Q: What does hybrid DFT (HSE06) give for Nb on Si's site in diamond cubic Si [Fd-3m] (charge 0, spin 1/2, about D2d symmetry, nucleus: Si with 3 Si at 2.34 to 2.35 Å and 1 Nb at 2.51 Å, 2.51 Å from the atom with the most spin, mean of 4 alike)?
A: The spin-up minus spin-down electron count in the atom's Voronoi cell is 0.013 electrons, the atomic s spin population ρ_s (PAW sphere) is -0.004 electrons, the p contribution to the site's PAW-sphere spin magnetisation is -0.012 electrons and the d contribution to the site's PAW-sphere spin magnetisation is 0.005 electrons.

Task: estimate the hybrid DFT (HSE06) result for the point defect Al_Si in 4H-SiC (4H polytype, charge 0, spin 1/2, on the hexagonal site of Si, about C1 symmetry, nucleus: Si with 4 C at 1.86 to 1.90 Å, 4.83 Å from the atom with the most spin) (remark: the cell is far too small for this state; sensitive to the k-mesh).
Answer: spin-up minus spin-down electron count in the atom's Voronoi cell 0.005 electrons, atomic s spin population ρ_s (PAW sphere) -0.001 electrons, p contribution to the site's PAW-sphere spin magnetisation 0.003 electrons and d contribution to the site's PAW-sphere spin magnetisation 0.005 electrons